{"formula": "LaPuO2Br2", "sg": "P4mm", "xc": "r²SCAN+rVV10", "me* [m0]": 5.50}
{"formula": "CaLu2O4", "sg": "Cmcm", "xc": "r2SCAN meta-GGA", "me* [m0]": 0.71}
{"formula": "In2HfF6", "sg": "P-3m1", "xc": "r²SCAN+rVV10", "me* [m0]": 0.57}
{"formula": "Cs2CuAl3F12", "sg": "R-3m", "xc": "r2SCAN meta-GGA", "me* [m0]": 0.54}
{"formula": "NdTa3O9", "sg": "P21/m", "xc": "r2SCAN meta-GGA", "me* [m0]": 0.97}
{"formula": "BaV10O17", "sg": "C2/c", "xc": "r²SCAN+U", "me* [m0]": 9.80}
{"formula": "γ0-lithium zinc orthosilicate", "xc": "r2SCAN meta-GGA", "me* [m0]": 0.48}
{"formula": "Ba3SrPa2O9", "sg": "C2", "xc": "r2SCAN meta-GGA", "me* [m0]": 19.00}
{"formula": "NpSe2Cl2", "sg": "C2/m", "xc": "r²SCAN+rVV10", "me* [m0]": 3.30}
{"formula": "TlSb(CO3)2", "sg": "C2/c", "xc": "r²SCAN+rVV10", "me* [m0]": 0.82}
{"formula": "tristrontium diarsenate", "sg": "R-3m", "xc": "r2SCAN meta-GGA", "me* [m0]": 0.43}
{"formula": "ZnBeTe2", "sg": "R3m", "xc": "r²SCAN+rVV10", "me* [m0]": 0.35}
{"formula": "C16H12Cl2O3", "sg": "Cc", "xc": "r²SCAN+rVV10", "me* [m0]": 11.00}
{"formula": "perovskite sodium magnesium hydride", "xc": "r2SCAN meta-GGA", "me* [m0]": 0.51}
{"formula": "Rb3Pb2SnCl9", "sg": "P-3m1", "xc": "r²SCAN+rVV10", "me* [m0]": 0.37}
{"formula": "Tl2ZrI5Cl", "sg": "I4mm", "xc": "r²SCAN+rVV10", "me* [m0]": 1.10}
{"formula": "Cd4TeSeS2", "sg": "I-42m", "xc": "r²SCAN+rVV10", "me* [m0]": 0.13}
{"formula": "AcCuSbH", "sg": "P3m1", "xc": "r2SCAN meta-GGA", "me* [m0]": 0.21}
{"formula": "Bi2Si3O9", "sg": "P63/m", "xc": "r2SCAN meta-GGA", "me* [m0]": 0.90}
{"formula": "C9H10N2O", "sg": "P-1", "xc": "r²SCAN+rVV10", "me* [m0]": 6.40}
{"formula": "C14H12F3NO4", "sg": "P-1", "xc": "r²SCAN+rVV10", "me* [m0]": 9.30}
{"formula": "Na3CeSb2Te6", "sg": "C2/m", "xc": "r²SCAN+rVV10", "me* [m0]": 7.80}
{"formula": "C11H12Br2N2Pd", "sg": "P-1", "xc": "r²SCAN+rVV10", "me* [m0]": 8.10}
{"formula": "SrCdMn2F8", "sg": "Cmmm", "xc": "r²SCAN+U", "me* [m0]": 0.57}